Calculated properties

AgH4NS4W [I-4] / HSE06+D3(BJ) / energy of formation: -0.44 eV per atom
CN2NbW2 [Imm2] / N12 / energy of formation: -0.35 eV per atom
ZrTa2Ge2Si4 [C222] / AM05 (remark: doubtful: it includes the strain energy of another functional's geometry) / energy of formation: -0.57 eV per atom
CuZn2AlS4 [I-42m] / r²SCAN+D3(BJ) / energy of formation: -1.03 eV per atom
Cl4Rb3Tl [I4/mmm] / PBEsol / energy of formation: -1.74 eV per atom
ZrSn3SSe7 [P3m1] / vdW-DF2 / energy of formation: -0.55 eV per atom
Ba2GaZn3 [Pmm2] / r2SCAN (remark: doubtful: it relaxed to a cell whose proportions differ from the given one's by over 8%) / energy of formation: -0.27 eV per atom
GeZr [P63/mmc] / rSCAN / energy of formation: -0.85 eV per atom
CdHg2TeSSe [P21] / r2SCAN / energy of formation: -0.38 eV per atom
Na2O2Zn [I4/mmm] / PBEsol+D3(BJ) / energy of formation: -1.49 eV per atom [expt.: Na2O2Zn (phase not stated): formation enthalpy -188 kcal/mol (298 K)]
Hg6S2TeSe3 [P1] / PBEsol / energy of formation: -0.18 eV per atom
CaGa2GePd [I4mm] / AM05 (remark: doubtful: it includes the strain energy of another functional's geometry) / energy of formation: -0.61 eV per atom
S5Ta2 [Cmmm] / SCAN+rVV10 / energy of formation: -0.73 eV per atom
N4Si2Zr [R3m] / PET-OMAD-S+D3(BJ) (machine-learned potential) / energy of formation: -1.15 eV per atom
Al2GaN5Sc2 [R3m] / PBEsol / energy of formation: -1.33 eV per atom
Ag2PbS2 [P-3m1] / PBEsol / energy of formation: -0.22 eV per atom